Task: estimate the r2SCAN result for orthorhombic La3ZnO6 (Cmc2_1, orthorhombic).
Answer: partial DOS of La 5d states at EF per eV and La atom 0.017, partial DOS of La 4f states at EF per eV and La atom 0.020, partial DOS of Zn 3d states at EF per eV and Zn atom 0.15 and partial DOS of O 2p states at EF per eV and O atom 0.35

Q: What does r2SCAN+U give for tetragonal YCrO4 (I4_1/a, tetragonal)?
A: The average electron effective mass is 2.20 m_e.

Task: estimate the r2SCAN result for monoclinic NaGaH3BP2O10 (C2/c, monoclinic).
Answer: main component Vzz of the EFG tensor at P 3.05 ×10²¹ V/m² and asymmetry parameter of the electric field gradient at P 0.40

Task: estimate the r2SCAN + SOC result for orthorhombic ZnScRhO4 (Imma, orthorhombic).
Answer: valence-band spin-splitting energy 0.00 meV, linear-in-k valence-band spin-splitting parameter 0.00 eV Å, spin splitting of the conduction band 0.00 meV and spin-splitting coefficient αCB 0.00 eV Å